Si dangling bond (backed by three O) with added F near the interface of SiO2 on Si(001), at a depth of 3.1 Å in amorphous SiO$_{2}$ from interface 1 by HSE06 (remark: one site in one model; shallow levels aren't counted; a lower structure may be missing) → q for all E$_{F}$ within the Si band gap 0.00 e
Si₂N dangling-bond center near the Si(001)–Si$_{4}$O$_{5}$N$_{2}$ interface after F addition, at a depth of 3.7 Å in amorphous Si$_{4}$O$_{5}$N$_{2}$ from interface 2 by HISS (remark: one site in one model; shallow levels aren't counted; a lower structure may be missing) → q for all E$_{F}$ within the Si band gap 0.00 e
Si vacancy near the Si$_{3}$N$_{4}$/Si(001) interface, site with 4 bonded Si neighbours, 2.5 Å into Si from interface 2 by HSE06 (remark: one site in one model; shallow levels aren't counted; includes a wider rearrangement of the stack) → q for all E$_{F}$ within the Si band gap 0.00 e
O vacancy near the interface of HfO$_{2}$/SiO$_{2}$ on the (001) surface of Si, bottom Si(001)/a-SiO$_{2}$ interface #4, 2.6 Å into the a-SiO$_{2}$, site bonded to 2 Si by r2SCAN (remark: one site in one model; shallow levels aren't counted; includes a wider rearrangement of the stack) → q for all E$_{F}$ within the Si band gap 0.00 e
near-interface N dangling bond back-bonded to two Si for Si$_{2}$N$_{2}$O on Si(001), at a depth of 4.7 Å in amorphous Si$_{2}$N$_{2}$O from interface 2 by TASK (remark: one site in one model; shallow levels aren't counted) → q for all E$_{F}$ within the Si band gap -1 e
H-decorated N_Si near the (001) Si–Al$_{2}$O$_{3}$ interface, top interface Al$_{2}$O$_{3}$/Si(001), no. 1, 3.5 Å on the Si side by TASK (remark: one site in one model; shallow levels aren't counted; the passivant doesn't stay bonded at the defect) → q for all E$_{F}$ within the Si band gap 0.00 e
Si on Hf's site near the interface of HfO2 on Si(001), 4.1 Å into the amorphous HfO2 from interface 2, the lower (001) face of Si against HfO2, at a site bonded to 7 O by HISS (remark: one site in one model; shallow levels aren't counted) → q for all E$_{F}$ within the Si band gap 0.00 e